DFT results

Compound & Space group & System & Method & Result \\
\hline
(11$\bar{2}$0) GeSi$_5$C$_2$ surface & P3m1, #156 & 5.0-Å-thick slab & r²SCAN & density of states within about 0.2 eV of the Fermi level 0.493 states/eV per atom \\
(100) BaAu$_2$AgGa surface & I$\bar{4}$m2, #119 & 4.4-Å-thick slab & PBEsol & density of states within about 0.2 eV of the Fermi level 0.500 states/eV per atom \\
(11$\bar{2}$0) Au$_6$CuSn$_{12}$ surface & R$\bar{3}$, #148 & 12.1-Å-thick slab & HSE06 & density of states within about 0.2 eV of the Fermi level 0.387 states/eV per atom \\
(010) TaRu$_3$Co$_2$Al$_4$ surface & Amm2, #38 & 4.2-Å-thick slab & r²SCAN & density of states within about 0.2 eV of the Fermi level 0.625 states/eV per atom; spin polarisation near the Fermi level -7.49 %; largest spin moment on one atom 1.788 μB \\